{"formula": "neutral F atom interacting with a neutral I atom in vacuum", "case": "energetically lowest electronic state obtained", "xc": "scalar-relativistic r²SCAN", "HOMO level at 0.5 Å separation [eV]": -4.13, "HOMO level at 0.6 Å separation [eV]": -3.89, "HOMO level at 0.7 Å separation [eV]": -3.41, "HOMO level at 0.8 Å separation [eV]": -4.86, "HOMO level at 0.9 Å separation [eV]": -5.71, "HOMO level at 1 Å separation [eV]": -5.42}
{"formula": "an isolated pair of neutral H and Al atoms", "case": "lowest electronic state found", "xc": "scalar-relativistic r²SCAN", "HOMO level at 0.25 Å separation [eV]": -4.61, "HOMO level at 0.3 Å separation [eV]": -4.60, "HOMO level at 0.35 Å separation [eV]": -4.56, "HOMO level at 0.4 Å separation [eV]": -4.49, "HOMO level at 0.45 Å separation [eV]": -4.38, "HOMO level at 0.5 Å separation [eV]": -4.25}
{"formula": "an isolated pair of neutral V and Ga atoms", "case": "lowest electronic state found", "xc": "scalar-relativistic r²SCAN", "HOMO level at 1.2 Å separation [eV]": -3.82, "HOMO level at 1.3 Å separation [eV]": -3.44, "HOMO level at 1.4 Å separation [eV]": -3.94, "HOMO level at 1.5 Å separation [eV]": -3.94, "HOMO level at 1.6 Å separation [eV]": -3.97, "HOMO level at 1.8 Å separation [eV]": -3.73}
{"formula": "neutral Mo atom interacting with a neutral Sb atom in vacuum", "case": "energetically lowest electronic state obtained", "xc": "scalar-relativistic r²SCAN", "HOMO level at 0.8 Å separation [eV]": -4.12, "HOMO level at 0.9 Å separation [eV]": -4.22, "HOMO level at 1 Å separation [eV]": -4.17, "HOMO level at 1.1 Å separation [eV]": -4.05, "HOMO level at 1.2 Å separation [eV]": -4.01, "HOMO level at 1.3 Å separation [eV]": -4.00}
{"formula": "neutral Se atom interacting with a neutral I atom in vacuum", "case": "energetically lowest electronic state obtained", "xc": "scalar-relativistic r²SCAN", "HOMO level at 2.2 Å separation [eV]": -5.23, "HOMO level at 2.4 Å separation [eV]": -5.56}
{"formula": "neutral Ar atom interacting with a neutral K atom in vacuum", "case": "energetically lowest electronic state obtained", "xc": "scalar-relativistic r²SCAN", "HOMO level at 2.8 Å separation [eV]": -2.39, "HOMO level at 3 Å separation [eV]": -2.41, "HOMO level at 3.25 Å separation [eV]": -2.45, "HOMO level at 3.5 Å separation [eV]": -2.48}
{"formula": "neutral Cd atom interacting with a neutral Re atom in vacuum", "case": "energetically lowest electronic state obtained", "xc": "scalar-relativistic r²SCAN", "HOMO level at 1.5 Å separation [eV]": -4.20, "HOMO level at 1.6 Å separation [eV]": -4.17, "HOMO level at 1.8 Å separation [eV]": -3.98, "HOMO level at 2 Å separation [eV]": -4.13, "HOMO level at 2.2 Å separation [eV]": -3.90, "HOMO level at 2.4 Å separation [eV]": -3.67}
{"formula": "neutral Ti atom interacting with a neutral Ga atom in vacuum", "case": "energetically lowest electronic state obtained", "xc": "scalar-relativistic r²SCAN", "HOMO level at 0.25 Å separation [eV]": -5.36, "HOMO level at 0.3 Å separation [eV]": -5.59, "HOMO level at 0.35 Å separation [eV]": -4.99, "HOMO level at 0.4 Å separation [eV]": -4.21, "HOMO level at 0.45 Å separation [eV]": -4.07, "HOMO level at 0.5 Å separation [eV]": -3.80}